Relaxed structures from a DFT study of Ir(acac)3 adsorbed on Ir(111) precovered with 3.7 CO per nm²

They can include metastable forms and reference structures, such as a clean host or a free molecule. Learned potentials proposed many of the starting structures, and made any amorphous part.

A slab (C21H21Ir151O12), relaxed in rev-vdW-DF2 with the first 100 atoms held:
205
Lattice="13.643 0 0 -6.8215 11.8152 0 0 0 32.5" pbc="T T F"
Ir 1.364 0.788 6
Ir 4.093 0.788 6
Ir 6.821 0.788 6
Ir 9.55 0.788 6
Ir 12.279 0.788 6
Ir 0 3.151 6
Ir 2.729 3.151 6
Ir 5.457 3.151 6
Ir 8.186 3.151 6
Ir 10.914 3.151 6
Ir -1.364 5.514 6
Ir 1.364 5.514 6
Ir 4.093 5.514 6
Ir 6.822 5.514 6
Ir 9.55 5.514 6
Ir -2.729 7.877 6
Ir 0 7.877 6
Ir 2.729 7.877 6
Ir 5.457 7.877 6
Ir 8.186 7.877 6
Ir -4.093 10.24 6
Ir -1.364 10.24 6
Ir 1.364 10.24 6
Ir 4.093 10.24 6
Ir 6.822 10.24 6
Ir 0 0 8.228
Ir 2.729 0 8.228
Ir 5.457 0 8.228
Ir 8.186 0 8.228
Ir 10.914 0 8.228
Ir -1.364 2.363 8.228
Ir 1.364 2.363 8.228
Ir 4.093 2.363 8.228
Ir 6.822 2.363 8.228
Ir 9.55 2.363 8.228
Ir -2.729 4.726 8.228
Ir 0 4.726 8.228
Ir 2.729 4.726 8.228
Ir 5.457 4.726 8.228
Ir 8.186 4.726 8.228
Ir -4.093 7.089 8.228
Ir -1.364 7.089 8.228
Ir 1.364 7.089 8.228
Ir 4.093 7.089 8.228
Ir 6.821 7.089 8.228
Ir -5.457 9.452 8.228
Ir -2.729 9.452 8.228
Ir 0 9.452 8.228
Ir 2.729 9.452 8.228
Ir 5.457 9.452 8.228
Ir 0 1.575 10.456
Ir 2.729 1.575 10.456
Ir 5.457 1.575 10.456
Ir 8.186 1.575 10.456
Ir 10.914 1.575 10.456
Ir -1.364 3.938 10.456
Ir 1.364 3.938 10.456
Ir 4.093 3.938 10.456
Ir 6.822 3.938 10.456
Ir 9.55 3.938 10.456
Ir -2.729 6.301 10.456
Ir 0 6.301 10.456
Ir 2.729 6.301 10.456
Ir 5.457 6.301 10.456
Ir 8.186 6.301 10.456
Ir -4.093 8.665 10.456
Ir -1.364 8.665 10.456
Ir 1.364 8.665 10.456
Ir 4.093 8.665 10.456
Ir 6.821 8.665 10.456
Ir -5.457 11.027 10.456
Ir -2.729 11.027 10.456
Ir 0 11.027 10.456
Ir 2.729 11.027 10.456
Ir 5.457 11.027 10.456
Ir 1.364 0.788 12.684
Ir 4.093 0.788 12.684
Ir 6.821 0.788 12.684
Ir 9.55 0.788 12.684
Ir 12.279 0.788 12.684
Ir 0 3.151 12.684
Ir 2.729 3.151 12.684
Ir 5.457 3.151 12.684
Ir 8.186 3.151 12.684
Ir 10.914 3.151 12.684
Ir -1.364 5.514 12.684
Ir 1.364 5.514 12.684
Ir 4.093 5.514 12.684
Ir 6.822 5.514 12.684
Ir 9.55 5.514 12.684
Ir -2.729 7.877 12.684
Ir 0 7.877 12.684
Ir 2.729 7.877 12.684
Ir 5.457 7.877 12.684
Ir 8.186 7.877 12.684
Ir -4.093 10.24 12.684
Ir -1.364 10.24 12.684
Ir 1.364 10.24 12.684
Ir 4.093 10.24 12.684
Ir 6.822 10.24 12.684
Ir -1.365 2.365 14.889
Ir 1.376 2.361 14.887
Ir 4.102 2.375 14.904
Ir 6.815 2.384 14.918
Ir 9.547 2.367 14.895
Ir -2.733 4.745 14.906
Ir 0.001 4.734 14.893
Ir 2.74 4.725 14.905
Ir 5.455 4.713 14.929
Ir 8.179 4.725 14.903
Ir -4.085 7.086 14.91
Ir -1.374 7.086 14.91
Ir 1.363 7.104 14.912
Ir 4.096 7.085 14.896
Ir 6.822 7.093 14.909
Ir 0.007 9.445 14.907
Ir 2.718 9.441 14.91
Ir 5.474 9.437 14.918
Ir 8.179 9.441 14.902
Ir -2.727 9.465 14.912
Ir -6.817 11.808 14.891
Ir -4.075 11.803 14.913
Ir -1.378 11.814 14.918
Ir 1.36 11.812 14.897
Ir 4.093 11.807 14.898
Ir -0.011 1.577 17.065
Ir 2.7 1.57 17.062
Ir 5.469 1.562 17.074
Ir 8.204 1.558 17.074
Ir 10.923 1.569 17.082
Ir -1.354 3.918 17.068
Ir 1.334 3.93 17.061
Ir 9.563 3.916 17.064
Ir 0.005 6.278 17.068
Ir 2.725 6.309 17.067
Ir 5.442 6.322 17.071
Ir 8.192 6.302 17.059
Ir -4.09 8.663 17.061
Ir -1.367 8.665 17.062
Ir 4.092 8.661 17.073
Ir -5.474 11.045 17.064
Ir 0.015 11.048 17.067
Ir 5.453 11.049 17.074
Ir 2.739 11.051 17.073
Ir 4.051 3.929 17.304
Ir 6.848 3.937 17.305
Ir -2.724 6.295 17.319
Ir 1.365 8.669 17.316
Ir 6.815 8.674 17.32
Ir -2.732 11.03 17.318
C 3.834 3.788 19.125
C 6.924 4.08 19.136
C -2.729 6.275 19.158
C 7.002 8.612 19.154
C 1.265 8.712 19.152
C -2.744 11.035 19.158
H 0.324 2.252 19.8
H 4.006 7.403 19.761
H 8.562 1.216 19.979
H 1.148 0.679 20.081
H 11.656 2.389 20.177
H 9.389 2.764 20.296
O 3.681 3.674 20.27
O 6.954 4.195 20.29
O -2.733 6.252 20.317
O 7.164 8.55 20.298
O 1.184 8.744 20.307
O -2.76 11.044 20.316
C 0.486 1.439 20.522
C 11.617 1.456 20.739
C 9.123 1.796 20.736
C 3.995 7.001 20.785
H 3.183 6.27 20.887
H 4.954 6.479 20.942
C 12.843 0.811 20.966
C 10.339 1.025 21.153
H 1.007 1.853 21.403
O 4.46 9.206 21.429
H 8.456 1.944 21.597
O 6.174 11.496 21.572
C 3.874 8.117 21.777
O 3.268 11.809 21.88
Ir 4.733 10.723 22.72
C 3.162 7.905 22.972
H 2.691 6.929 23.081
O 6.161 9.571 23.516
O 11.849 0.475 23.933
H -4.9 8.93 23.864
C 2.925 8.832 23.989
O 3.407 10.029 24.051
C 6.992 10.028 24.384
C 8.089 9.064 24.739
C 12.837 0.51 24.76
H -0.6 2.637 24.823
H 7.659 8.081 24.974
C 6.952 11.302 24.977
H 1.703 7.437 25.107
C 2.019 8.485 25.137
H 1.128 9.129 25.102
C -0.707 1.799 25.528
H -4.952 9.415 25.584
H -5.908 11.517 25.702
H 12.004 1.966 26.086
H 2.531 8.689 26.089
H 0.138 1.8 26.225

A slab (C21H21Ir151O12), relaxed in rev-vdW-DF2 with the first 100 atoms held:
205
Lattice="13.643 0 0 -6.8215 11.8152 0 0 0 32.5" pbc="T T F"
Ir 1.364 0.788 6
Ir 4.093 0.788 6
Ir 6.821 0.788 6
Ir 9.55 0.788 6
Ir 12.279 0.788 6
Ir 0 3.151 6
Ir 2.729 3.151 6
Ir 5.457 3.151 6
Ir 8.186 3.151 6
Ir 10.914 3.151 6
Ir -1.364 5.514 6
Ir 1.364 5.514 6
Ir 4.093 5.514 6
Ir 6.822 5.514 6
Ir 9.55 5.514 6
Ir -2.729 7.877 6
Ir 0 7.877 6
Ir 2.729 7.877 6
Ir 5.457 7.877 6
Ir 8.186 7.877 6
Ir -4.093 10.24 6
Ir -1.364 10.24 6
Ir 1.364 10.24 6
Ir 4.093 10.24 6
Ir 6.822 10.24 6
Ir 0 0 8.228
Ir 2.729 0 8.228
Ir 5.457 0 8.228
Ir 8.186 0 8.228
Ir 10.914 0 8.228
Ir -1.364 2.363 8.228
Ir 1.364 2.363 8.228
Ir 4.093 2.363 8.228
Ir 6.822 2.363 8.228
Ir 9.55 2.363 8.228
Ir -2.729 4.726 8.228
Ir 0 4.726 8.228
Ir 2.729 4.726 8.228
Ir 5.457 4.726 8.228
Ir 8.186 4.726 8.228
Ir -4.093 7.089 8.228
Ir -1.364 7.089 8.228
Ir 1.364 7.089 8.228
Ir 4.093 7.089 8.228
Ir 6.821 7.089 8.228
Ir -5.457 9.452 8.228
Ir -2.729 9.452 8.228
Ir 0 9.452 8.228
Ir 2.729 9.452 8.228
Ir 5.457 9.452 8.228
Ir 0 1.575 10.456
Ir 2.729 1.575 10.456
Ir 5.457 1.575 10.456
Ir 8.186 1.575 10.456
Ir 10.914 1.575 10.456
Ir -1.364 3.938 10.456
Ir 1.364 3.938 10.456
Ir 4.093 3.938 10.456
Ir 6.822 3.938 10.456
Ir 9.55 3.938 10.456
Ir -2.729 6.301 10.456
Ir 0 6.301 10.456
Ir 2.729 6.301 10.456
Ir 5.457 6.301 10.456
Ir 8.186 6.301 10.456
Ir -4.093 8.665 10.456
Ir -1.364 8.665 10.456
Ir 1.364 8.665 10.456
Ir 4.093 8.665 10.456
Ir 6.821 8.665 10.456
Ir -5.457 11.027 10.456
Ir -2.729 11.027 10.456
Ir 0 11.027 10.456
Ir 2.729 11.027 10.456
Ir 5.457 11.027 10.456
Ir 1.364 0.788 12.684
Ir 4.093 0.788 12.684
Ir 6.821 0.788 12.684
Ir 9.55 0.788 12.684
Ir 12.279 0.788 12.684
Ir 0 3.151 12.684
Ir 2.729 3.151 12.684
Ir 5.457 3.151 12.684
Ir 8.186 3.151 12.684
Ir 10.914 3.151 12.684
Ir -1.364 5.514 12.684
Ir 1.364 5.514 12.684
Ir 4.093 5.514 12.684
Ir 6.822 5.514 12.684
Ir 9.55 5.514 12.684
Ir -2.729 7.877 12.684
Ir 0 7.877 12.684
Ir 2.729 7.877 12.684
Ir 5.457 7.877 12.684
Ir 8.186 7.877 12.684
Ir -4.093 10.24 12.684
Ir -1.364 10.24 12.684
Ir 1.364 10.24 12.684
Ir 4.093 10.24 12.684
Ir 6.822 10.24 12.684
Ir 2.719 0.013 14.939
Ir 5.468 0.001 14.897
Ir 8.172 -0.001 14.933
Ir 10.914 0.003 14.893
Ir -1.351 2.356 14.916
Ir 4.087 2.359 14.903
Ir 6.841 2.362 14.915
Ir 9.543 2.364 14.907
Ir 0.009 4.724 14.892
Ir 2.748 4.72 14.9
Ir 5.46 4.735 14.939
Ir 8.191 4.721 14.94
Ir 10.902 4.715 14.892
Ir -1.368 7.09 14.884
Ir 1.372 7.105 14.889
Ir 4.098 7.085 14.894
Ir 6.816 7.075 14.907
Ir 9.535 7.066 14.895
Ir 8.187 9.447 14.884
Ir -2.723 9.458 14.875
Ir 0.023 9.456 14.916
Ir 2.719 9.46 14.898
Ir 5.464 9.46 14.887
Ir -6.815 11.813 14.901
Ir 1.366 2.369 14.963
Ir 10.922 1.562 17.047
Ir -0.026 6.314 17.04
Ir 2.726 6.328 17.027
Ir 6.818 8.65 17.026
Ir -4.058 8.652 17.043
Ir 2.707 1.543 17.137
Ir -0.02 1.588 17.142
Ir 5.45 1.575 17.058
Ir 6.788 3.919 17.081
Ir -1.339 3.951 17.056
Ir -2.699 6.32 17.055
Ir -1.388 8.64 17.056
Ir 4.107 8.711 17.05
Ir -2.738 11.017 17.053
Ir 2.783 11.028 17.065
Ir 4.051 3.857 17.183
Ir 1.336 4.028 17.177
Ir -5.418 10.944 17.155
Ir 5.478 11.075 17.182
Ir 8.174 1.575 17.304
Ir 9.597 3.944 17.304
Ir 5.412 6.298 17.3
Ir 8.197 6.311 17.293
Ir 1.388 8.659 17.306
Ir -0.047 11.016 17.307
C 8.19 1.558 19.141
C 10.011 3.937 19.1
C 8.172 6.309 19.126
C 5.183 6.682 19.082
C 1.652 8.637 19.122
C -0.386 10.919 19.114
O -0.141 1.002 19.18
O 2.772 2.064 19.176
C 3.275 3.414 19.172
C 2.141 4.412 19.198
H 2.558 5.44 19.24
H 7.077 9.45 19.173
C 7.451 10.502 19.151
C 6.264 11.436 19.152
H 0.222 6.356 19.485
H -4.161 8.675 19.463
H 5.086 4.38 19.907
C 0.948 4.392 20.037
H 4.746 10.136 19.966
C -5.041 10.563 20.047
H 11.201 0.063 20.125
H 4.986 2.632 20.208
C 4.408 3.567 20.182
O 10.293 3.945 20.226
O 5.017 6.951 20.204
O -0.622 10.844 20.249
C 5.179 11.125 20.174
O 8.197 1.54 20.301
O 8.146 6.293 20.288
O 1.834 8.631 20.271
C 0.246 5.676 20.355
C -4.264 9.322 20.354
Ir 1.296 1.569 20.555
O 0.453 3.371 20.605
H -0.779 5.474 20.689
H -3.267 9.582 20.731
O -4.655 11.593 20.676
H -4.807 8.74 21.118
H 4.012 3.759 21.189
H 0.799 6.194 21.158
H 5.598 11.124 21.191
O -0.108 1.118 21.91
O 2.643 2.106 21.94
C 0.037 1.298 23.176
C 2.415 2.075 23.207
H 11.62 1.636 23.624
C 1.205 1.727 23.82
H 4.464 1.85 23.776
H 3.879 3.519 23.811
H 5.308 11.766 23.787
C 12.441 0.99 23.97
C 3.601 2.478 24.039
H 1.171 1.791 24.906
H 12.594 1.139 25.044
H 3.397 2.39 25.112
